Calculated properties

Task: estimate the r²SCAN result for bismuth oxysulfide (Bi2O2S) (I4/mmm, #139).
Answer: modulus of the oxygen nuclear quadrupole coupling e²Qq/h 0.424 MHz, highest zero-field quadrupole resonance frequency of the O nuclei 0.127 MHz, principal EFG component Vzz at the S site -0.30 ×10²¹ V/m², η of the EFG at S 0.00, modulus of the sulfur nuclear quadrupole coupling e²Qq/h 0.503 MHz and highest zero-field quadrupole resonance frequency of the S nuclei 0.251 MHz

Q: What does r²SCAN give for Ca5C4S (Cm, #8)?
A: The mean atoms-in-molecules (AIM) charge on C is -0.98 e and the mean atoms-in-molecules (AIM) charge on S is -1.60 e.

Q: What does r²SCAN give for Sr2Pt2Cu (Immm, #71)?
A: The volume is 23 Å^3/atom.

Q: What does r²SCAN give for RbScTi2O6 (C2/c, #15)?
A: The conduction-band effective mass is 2.50 m_e.

Task: estimate the r2SCAN+rVV10 result for Th5GeSb4 (I4/m, #87).
Answer: CIELAB lightness L* 66, CIELAB a* -3, color parameter b* -7 and chroma C* 7

Q: What does r2SCAN+rVV10 shifted to the HSE06 gap give for Rb2HgCdCl6 (I4/m, #87)?
A: The calculated E_onset − Eg is 0.99 eV, the direct absorption edge (α = 10 μm⁻¹) is 3.96 eV, the α at 589 nm (direct transitions only) is 0.00 per μm and the ideal solar cell efficiency for a 0.5 μm thick absorber with direct absorption only is 2.0 %.

Q: What does r²SCAN give for La3Sc2S7 (C2/m, #12)?
A: The abs. cross section per particle volume (small sphere in water, 400–700 nm) is 1.4 μm²/μm³ and the abs. cross section per particle volume (small sphere in water, 700–1350 nm) is 6.0 μm²/μm³.

Q: What does HSE give for Li8ScO6 (R-3, #148)?
A: The calculated energy gap for one spin direction is 7.42 eV.